First-principles data

When an inhibitor layer of acetic acid (bound by AcOH + OH* → C2H3O2* + H2O) on amorphous RuO<sub>2</sub> film on Ru(0001) bearing 3.8 OH/nm² (model of the native oxide on Ru) (1.57 nm² cell, 0.6 molecules per nm²) is calculated with r2SCAN+rVV10 (remark: one patch of a glass that a learned potential made; sensitive to the site), the mean length of the O-Ru bonds to the surface is 2.06 Å, the mean Bader charge of a molecule's largest adsorbed fragment is -0.48 e and the change in the cell's dipole moment from the uninhibited surface (positive if its positive end points outward) is 0.24 e Å.
When an inhibitor layer of butyltrihydroxysilane (bound by Si(nBu)(OH)3 → SiC4H11O3* + ½ H2) on bare Ru(0001) (1.57 nm² cell, 0.6 molecules per nm²) is calculated with r2SCAN+rVV10, the mean length of the O-Ru bonds to the surface is 2.20 Å, the mean Bader charge of a molecule's largest adsorbed fragment is -0.58 e and the change in the cell's dipole moment from the uninhibited surface (positive if its positive end points outward) is 0.48 e Å.